Computed values

B<sub>3</sub>Cr<sub>5</sub> (I4/mcm)
functional: HSE
formation energy: 0.11 eV/atom
measured: formation enthalpy -248.9 kJ/mol, or -0.3225 eV/atom (tetragonal, 298 K)